{"compound": "monoclinic HfO2", "system": "defect pair of a substitutional F impurity at the O site and an O vacancy defect, at O sites with 3 Hf neighbors (average 2.08 Å) and 3 Hf neighbors (average 2.08 Å), spin moment 0 μB in the +3 charge state and 1 μB in the +2 charge state", "method": "r2SCAN + one-dimensional multiphonon theory with HSE06 coupling", "remark": "the pair isn't bound at some charges; from an extrapolated curve; other routes probably dominate; such values missed their lab check badly, and real capture can be far faster", "direct multiphonon electron capture cross-section at 300 K, charge state +3 [cm²]": 2.7e-15}